Calculated properties

According to r2SCAN with HSE06 band edges, a vacancy on the nitrogen sublattice (v_{N}) in Ca3VN3 [Cmcm, #63] (8g site at (0.19, 0.62, 0.25)) has a zero-phonon transition energy for hole capture by the q = 0 defect of 1.20 eV, a d_FC (hole capture, initial charge state 0) of 0.31 eV, a mean energy of the phonons coupled to hole capture by a centre of charge 0 of 53 meV, a lower-bound estimate of the Huang–Rhys parameter S for hole trapping in charge state 0 of 5.8, a classical nonradiative hole-trapping barrier (defect charge 0 before capture) of 0.64 eV and a vertical emission energy for radiative hole capture by the 0 state of 0.89 eV. According to HSE06, a niobium self-interstitial (Nb_{i}) in GaNbO4 [C2/m, #12] has a charge-state transition level (2+/1+) referenced to the VBM of 3.92 eV, a charge-state transition level (2+/1+) under the CBM of 1.20 eV, a charge-state transition level (1+/0) referenced to the VBM of 4.14 eV and a charge-state transition level (1+/0) under the CBM of 0.98 eV. At the r²SCAN level, the (10-11) surface of NiCu [R-3m, #166] (Cu termination above Ni) shows a WF of 4.62 eV. At the r²SCAN level, the (101) surface of Ba2TmCu3O6 [P4/mmm, #123] (CuO termination above Ba) shows a surface energy γ of 1.11 J/m^2. According to r²SCAN, the (10-11) surface of C14 Laves phase TbTc2 (a half-occupied layer of Tc termination above TbTc) has a surface energy γ of 1.98 J/m^2. At the HSE06 level, Li on Sr's site in Ruddlesden–Popper Sr3Ti2O7 [I4/mmm] (site 4e at 0 0 0.18) (remark: further charges may be stable) shows a charge-state transition level (2+/1+) referenced to the VBM of 1.04 eV, a charge-state transition level (2+/1+) under the CBM of 2.42 eV, a charge-state transition level (1+/1−) referenced to the VBM of 1.07 eV and a charge-state transition level (1+/1−) under the CBM of 2.38 eV. At the r2SCAN+rVV10 with HSE06 band edges level, a vacancy on the beryllium sublattice (V_{Be}) in MgBeSn2As4 [I-4, #82] shows a no-phonon line energy for electron trapping by the defect in charge state 0 of 0.66 eV and a d_FC (electron capture, initial charge state 0) of 0.83 eV. At the r2SCAN+U level, the (110) surface of LTO La2NiO4 (a half-occupied layer of Ni termination above La) shows a sphere-integrated magnetic moment of the topmost nickel atoms of 1.44 μB. According to HSE06, the oxygen-vacancy pair (O_{F}–V_{Ca}) in cubic CaF2 (remark: O_F–v_Ca(+1) can rearrange into a lower defect; the host may rearrange around O_F–v_Ca(+1); O_F–v_Ca can rearrange into a lower defect) has a total magnetization for charge state q = +1 of 0 μB. At the r2SCAN with HSE06 band edges level, F on S's site in Ag2TeS3 [Cc] (site 4a at 0.26 0.46 0.68, in the growth that favours it most) shows a formation energy for E_F in the middle of the band gap of 0.88 eV. At the r²SCAN level, a neutral vacancy on the rhodium sublattice (V_{Rh}) in LaRh3 [R-3m, #166] (Rh-rich growth conditions, 6c site at fractional coordinates (0, 0, 0.33)) shows an unrelaxed defect formation energy of 1.13 eV and a Δμ_tot of 0.0 μB. According to r²SCAN, the (211) surface of filled skutterudite LaRu4P12 (P termination above P and LaRu2) has a WF of 4.18 eV. According to r2SCAN with HSE06 band edges, a silicon self-interstitial (Si_{i}) in Si2(CN2)N2 [Aea2, #41] (Δμ from equilibrium with the host's decomposition products) (remark: further charges may be stable) has a defect formation energy at the valence band maximum (q = +4) of 1.28 eV, a defect formation energy at the valence band maximum (q = +3) of 1.64 eV, a defect formation energy at the valence band maximum (q = +2) of 1.95 eV, a defect formation energy at the valence band maximum (q = +1) of 4.37 eV, a defect formation energy at the valence band maximum (q = 0) of 6.60 eV and a defect formation energy at the valence band maximum (q = -1) of 9.85 eV. At the r²SCAN level, the fluorine-vacancy pair (F_{O}–V_{O}) in sapphire (Al2O3) (remark: F_O–v_O(-2) has rearranged away from the named sites) shows a charge-state transition level (1−/2−) referenced to the VBM of 7.12 eV. According to r²SCAN, the (100) surface of SrIrP [P213, #198] (Ir termination above Sr) has a WF of 3.17 eV. At the r2SCAN+rVV10 with HSE06 band edges level, Sb on Ge's site in Hg2GeSiAs4 [I-4] (in the growth that favours it most) shows a formation energy for E_F in the middle of the band gap of 0.40 eV. At the r2SCAN+rVV10 level, Ba4PdAs [P2/m, #10] shows an E_exf of 34.6 meV/Å², an energy cost per atom of exfoliating a layer of 218 meV/atom, a Fermi-level DOS of the isolated layer of 1.00 per eV per atom, a work function W of the 2D sheet of 2.68 eV and a vertical distance between the top and bottom atoms of a layer of 3.37 Å. At the HSE06 level, the (110) surface of (NH4)3Ga2(PO4)3 [C2/c, #15] (HO termination above HO and N2H2P, from the bulk band edges) shows an electron affinity χ of 1.29 eV. At the r²SCAN level, the (100) surface of half-Heusler MnNiSb [F-43m] (ending in half a plane of Ni over MnSb) shows a displacement of surface nickel atoms away from the middle of the slab of -0.27 Å. At the HSE06 level, the (001) surface of CHKN2 [P212121, #19] (H termination above CNH, from the bulk band edges) shows an ionization energy of 5.55 eV. According to r2SCAN with HSE06 band edges, a strontium substitutional on cesium (Sr_{Cs}) in Cs3ZnH5 [I4/mcm, #140] (8h position, fractional coordinates 0.18, 0.68, 0) has a charge-state transition level (1+/0) referenced to the VBM of 3.61 eV and a charge-state transition level (1+/0) under the CBM of 0.10 eV. At the r2SCAN with HSE06 band edges level, a fluorine substitutional on sulfur (F_{S}) in AgScS2 [P-3m1, #164] (in the growth regime where the defect forms most readily) shows a formation energy for E_F in the middle of the band gap of 1.09 eV. According to r2SCAN with HSE06 band edges, As on S's site in ZnGa4As4S [R3m] (in the growth that favours it most) has a formation energy for E_F in the middle of the band gap of -0.44 eV. According to r2SCAN with HSE06 band edges, an aluminum substitutional on silicon (Al_{Si}) in MgCdSi2P4 [I-4, #82] (crystallographic site 2d, (x, y, z) = (0, 0.5, 0.75)) (remark: further charges may be stable) has a charge-state transition level (1+/1−) referenced to the VBM of 0.29 eV and a charge-state transition level (1+/1−) under the CBM of 1.82 eV. In experiments on Te (hexagonal, P3121), the electron affinity is 4.44 eV. According to r2SCAN+rVV10, the (10-11) surface of trigonal Te [P3121] (ending in Te over Te and Te, from the bulk band edges) has an electron affinity χ of 4.70 eV. According to r²SCAN, the (110) surface of cubic Laves phase YCo2 [Fd-3m, #227] (a half-occupied layer of Co termination above YCo) has a tensile surface stress τ averaged over in-plane directions of 1.4 N/m. According to r2SCAN with HSE06 band edges, an aluminum substitutional on tin (Al_{Sn}) in Zn2SnSiP4 [I-4, #82] has a charge-state transition level (0/1−) referenced to the VBM of 0.04 eV and a charge-state transition level (0/1−) under the CBM of 1.91 eV. According to r²SCAN, a neutral N vacancy in Sr3GaN3 [P63/m] (N-rich) has an unrelaxed defect formation energy of 1.74 eV. At the r2SCAN with HSE06 band edges level, a phosphorus substitutional on germanium (P_{Ge}) in zinc-blende GeSi (remark: further charges may be stable) shows a number of unpaired electrons (q = +1) of 0.00 and a number of unpaired electrons (q = 0) of 1. According to DD-RSH-CAM, a vacancy on the oxygen sublattice (V_{O}) in double perovskite Sr2NdTaO6 (site multiplicity 4, Wyckoff letter e, coordinates 0.18 0.04 0.27) (remark: further charges may be stable; 4f levels left out) has a charge-state transition level (2+/1+) referenced to the VBM of 4.56 eV, a charge-state transition level (2+/1+) under the CBM of 2.09 eV, a charge-state transition level (1+/0) referenced to the VBM of 5.33 eV and a charge-state transition level (1+/0) under the CBM of 1.31 eV. At the r²SCAN level, the (010) surface of Rb2U2O7 [P21/c, #14] (2 O termination above RbUO) shows a tensile surface stress τ averaged over in-plane directions of 0.0 N/m. According to r2SCAN with HSE06 band edges, Sn on Bi's site in BiCuPdSe3 [P212121] (in the growth that favours it most) has a defect formation energy at the valence band maximum (q = 0) of 1.01 eV and a defect formation energy at the valence band maximum (q = -1) of 1.02 eV.